First-principles data

formula	symmetry	system	functional	result
GaSeCl	P-3m1	-	an optimally tuned hybrid (PBE-based, with a spin-orbit correction)	offset of the lowest direct gap above the band gap, calculated with the optimally tuned hybrid 0.00 eV
KPo4Te3	#221	-	r2SCAN meta-GGA	lowest plasma energy Ep over electric-field directions 8.75 eV; ωp,mid/ωp,max (principal values) 1; integrated solar absorptance A_sol of an optically flat surface 5 %; daylight transmittance at a film thickness of 10 nm 46 %; negative of the ratio of the real to the imaginary part of the permittivity at 633 nm 7.93; reflectance R at λ = 633 nm 95 %
Sr3W2O9	#15	-	r2SCANh	static k value 44
GeRuS	#31	-	r2SCAN+rVV10	bulk modulus B 158 GPa
Sc4Sb3Te	#65	-	r2SCAN+rVV10	bulk modulus B 72 GPa
(NO)(BF4)	#19	(001) facet	r2SCAN+D3	surface energy γ 0.2 J m-2
Ti(NO3)4	#14	-	r2SCAN+rVV10	calculated band-gap energy 3.3 eV
HfB2O5	#125	-	HSE06 hybrid DFT	calculated band-gap energy 6.9 eV